Computed values

## MoP (No. 194)
DFT-PBEsol results
formation energy: -0.7 eV per atom

## MgTe(10-10) surface (No. 186), slab thickness = 7.9 Å
PET-OMat-S (machine-learned potential) results
surface energy: 0.3 J/m²

## CoB, (100)-cut slab, ~8 Å thick
DFT (LDA) results
density of states within about 0.2 eV of the Fermi level: 0.734 states/eV per atom

## Ni3CoSi2(010) surface (No. 11), slab thickness = 7.3 Å
DFT (LDA) results
density of states within about 0.2 eV of the Fermi level: 0.698 states/eV per atom

## Ag(11-20) surface (No. 166), slab thickness = 8.6 Å
SCC-DFTB (tight binding) results
density of states within about 0.2 eV of the Fermi level: 0.346 states/eV per atom

## Ga4Ta2ScYAs4 (No. 21)
DFT-PBE results
density of states within about 0.4 eV of the Fermi level: 0.440 states/eV per atom

## Mo2WNbS8 (No. 1), neutral sulfur-site vacancy (site 3 of 8), 24-atom supercell
DFT (LDA) results
density of states within about 0.4 eV of the Fermi level: 0.312 states/eV per atom

## Rb2Pd3Se4 (Fddd), (010) surface, 11.1 Å film
DFT-PBE results
work function: 4.1 eV